Crystal & Symmetry & Theory & Density of states within about 0.4 eV of the Fermi energy [states/eV per atom] \\
\hline
Mo4 Pd4 Ti3 V1 & No. 25 & HSE06 & 0.476 \\
ordered Hf$_{0.25}$Ti$_{0.75}$Se$_2$ & No. 12 & SCAN & 0.201 \\